a single Hf atom adsorbed at the B step edge (triangular microfacet) of Al(111) was studied in PBEsol (remark: the adatom is metastable, as it's lower once it enters or rearranges the surface), where its ΔE(terrace → step foot) equals -1.213 eV.

Within PBEsol on r²SCAN+rVV10 geometries, a free-standing (110) film of 4 cation layers cut from rutile (P42/mnm) TiO2 (2×1 cell, with 1 × (O replaced by 2 Cl) on each face per 38 Å² cell) (remark: not checked against measurements; these methods wrongly put other TiO2 phases below rutile) is found to have an energy relative to the bulk rutile (P42/mnm) phase and free HCl and H<sub>2</sub>O at 0 K of 76.4 meV per cation.

The band of the torsion of OH bonded to Si (mixed with the bend of OH bonded to Hf and Si; one mode per cell) at the reacting site after the step O-H* + HfCl4 → O-HfCl3* + HCl on 4H-SiC(0001), with one OH on each top Si atom (1.0 nm² cell) was studied in PBEsol (remark: not checked against measurements; an idealized termination; the product may have lower forms), where its IR intensity per cell from the dynamic dipole normal to the surface equals 0.4 km/mol.

aqueous [Hf(C6H4O2)(H2O)6]²⁺ (dodecahedral, singlet, ligand bound by 2 phenolic O; ligand, in any protonation state: catecholate) was studied in B3LYP-D4/C-PCM with 12 explicit outer waters, where its mean Hf–O(phenolic) bond length equals 2.125 angstrom, its average hafnium–water bond length equals 2.265 angstrom, its number of solute–outer water hydrogen bonds with the solute as donor equals 9 and its number of solute–outer water hydrogen bonds with the solute as acceptor equals 2.

AlHI<sub>2</sub>* → AlHI* + I* on θ-CuAl<sub>2</sub>(101) (Al/Cu-terminated) was studied in harmonic transition-state theory on rev-vdW-DF2 (remark: this method missed its lab check on barriers), where its log10(k<sub>f</sub>/s⁻¹) at 200 °C equals 12.3, its log10(k<sub>f</sub>/s⁻¹) at 300 °C equals 12.3, its log10(k<sub>f</sub>/s⁻¹) at 400 °C equals 12.3, its log10(k<sub>rev</sub>/s⁻¹) at 300 °C, per site at unit coverages equals 11.5 and its log10 of the reactive sticking coefficient at 300 °C equals 0.0.

Within harmonic transition-state theory on RPBE//rev-vdW-DF2, the reaction Rh(EtCp)(cod)* → Rh(cod)* + (EtCp)* on Rh(111) precovered with 7.6 O per nm² (1.57 nm² cell, cod: 1,5-cyclooctadiene) (remark: includes a transfer of charge that depends on the cell, and is probably overstated; the layer has a lower arrangement that the search missed; the layer rearranges into a higher form than its reference, and a lower one may exist; the search may have missed a lower arrangement of the layer; the saddle is mainly another motion than the bond's breaking; may be too fast, as any rise to the separated fragments isn't counted; the reactant is unbound in this method, so this means little) is found to have a log10(k<sub>f</sub>/s⁻¹) at 200 °C of -8.9, a log10(k<sub>f</sub>/s⁻¹) at 300 °C of -5.3 and a log10(k<sub>f</sub>/s⁻¹) at 400 °C of -2.7.

the gas-phase silylation In(CH3)3 + Si2Cl6 → In(SiCl3)(CH3)2 + SiCl3CH3 was studied in PW6B95-D3(BJ)//ωB97X-D3(BJ) (remark: not checked against measurements; a lower saddle may exist), where its 298 K enthalpy of the transition structure for elementary step 2 of 2 on the singlet PES relative to infinitely separated reactants equals 27.0 kJ/mol.

the gas-phase ligand exchange PtH(CH3)(cod) + AlH3 → PtH2(cod) + AlH2(CH3) (cod: 1,5-cyclooctadiene) was studied in r²SCAN-D4//ωB97X-D3(BJ) (remark: not checked against measurements), where its enthalpy of reaction at 298 K equals -46.1 kJ/mol.

Ni on Zr's site in ZrO2 [P42/nmc] was studied in HSE06 (remark: less sure for a partly filled d or f shell; the host's gap may be too narrow; this method missed its lab check), where its (+3/+1) transition level above the valence band equals 1.56 eV, its (+3/+1) transition level below the conduction band equals 4.14 eV, its (+1/-1) transition level above the valence band equals 1.63 eV and its (+1/-1) transition level below the conduction band equals 4.08 eV.

A C-for-O substitution (C<sub>O</sub>) in wurtzite zinc oxide (total spin moment of 3 μB in the +1 charge state and 2 μB in the 0 charge state) was studied in DD-r²SCAN (remark: one charge is never the lowest (negative U); such values missed their lab check), where its PL FWHM (0 K, electron capture, initial charge +1) equals 0.40 eV and its photoluminescence linewidth at 0 K for recombination of a valence-band hole with the defect in charge state 0 equals 0.39 eV.

The band of the symmetric Ru-F stretch of F bonded to three Ru (one mode per cell) at the reacting site after the step WF6 → WF5* + F* on adsorbate-free Ru(0001) (cell covering 1.0 square nanometres) was studied in rev-vdW-DF2 (remark: the product may have lower forms), where its bond length averaged over the stretching bonds equals 2.255 angstrom.

Within LAK on r²SCAN geometries, an O atom (bonded to 2 In and 1 Ga; 3.39 Å from the defect) at interstitial H (charge -1; as a hydroxyl; nearest metals In at 2.6 Å, In at 2.6 Å, Zn at 2.8 Å, In at 2.9 Å and Zn at 3.1 Å) in amorphous In-Ga-Zn oxide (In:Ga:Zn = 2:1:2) (remark: such values missed their lab check; a learned potential made the glass; it may ionize in a larger cell; metals trap two of the electrons, and in HSE06 such forms are almost never as stable as charge +1) is found to have a ¹⁷O quadrupolar coupling constant C_Q of 4.00 MHz.

Within RPBE on rescaled PBEsol geometries, the titanium nitride (223) surface [Fm-3m] (unreconstructed, vicinal to Ti-terminated (111), lowest-energy step-edge termination (PBEsol, midway chemical potentials), least-coordinated atom N with 3 neighbours, 1.3 excess N atoms per period relative to bulk and terraces) (remark: not checked against measurements) is found to have a surface energy γ (chemical potentials midway between the pure elements' limits) of 2.79 J/m².

P_In near the pseudomorphic In<sub>0.5</sub>Ga<sub>0.5</sub>As/InP(001) heterointerface (1.0 Å from interface 1 on the InP side, at a site with 2 As and 2 P nearest neighbours) was studied in TASK (remark: one site in one model; one charge is only metastable; the same calculation in HSE06 missed its lab check), where its (0/-1) charge transition level above the VBM of In<sub>0.5</sub>Ga<sub>0.5</sub>As equals 1.02 eV.

Within r²SCAN+rVV10, the etch step (*Ge)2(*GeF)GeF + HCl(g) → (*Ge)2GeClF + *GeHF (HCl breaking the Ge-Ge dimer bond) on Ge(100)-(2×1):F with one F per dimer atom (computational cell spanning 1.28 nm² in the surface plane) is found to have a bond length d_Ge–Cl in the product for the bond formed in the reaction of 2.15 angstrom and a bond length d_Ge–H in the product for the bond formed in the reaction of 1.52 angstrom.

An O atom (bonded to 1 Ga and 3 Zn at 1.84 to 2.22 Å) in amorphous Ga-Zn oxide (Ga:Zn = 1:5) (defect-free, quenched sample 6) was studied in HSE06 on r²SCAN geometries (remark: such values missed their lab check; a learned potential made the glass), where its ¹⁷O quadrupolar coupling constant C_Q equals 1.59 MHz.